According to r2SCAN+rVV10, hexafluorobutadiene adsorbed on bare Si(100), with buckled dimers (p(2×2)) (coverage 0.85 per nm², intact) has a vacuum-level change caused by the adsorbate of 0.77 eV.